Computed values

mBJ gives Mg<sub>2</sub>O<sub>3</sub>Te<sub>2</sub>Zn<sub>3</sub> (P1) a calculated E<sub>g</sub> of 1.86 eV.
AM05 predicts that GaInLi<sub>2</sub>Se<sub>2</sub>Te<sub>2</sub> (P1) has a calculated E<sub>g</sub> of 0.33 eV.